DFT results

PBE+D3(BJ) run on TaSSe [P21/m] finished: average layer-to-layer distance = 6.184 Å
DFT (PBEsol) run on Sn3Pb3S3TeSe2 [Cm, No. 8] (remark: doubtful) finished: G_H = 28.92 GPa, Young's modulus (Voigt–Reuss–Hill average) = 72.97 GPa, ν_H = 0.261, longitudinal acoustic velocity (polycrystalline average) = 3.565 km s⁻¹, aggregate shear-wave velocity V_S = 2.026 km s⁻¹, Debye temperature from elastic wave velocities = 224.4 K